Ta at the Σ5 (210)[001] symmetric tilt grain boundary in bcc Mo, one solute atom per 0.89 nm² by GGA-PBEsol (remark: the same calculation in r2SCAN missed its lab check) → min E$_{seg}$ vs. substitutional solute in bulk Mo (E$_{seg}$ < 0: segregation favored) -0.13 eV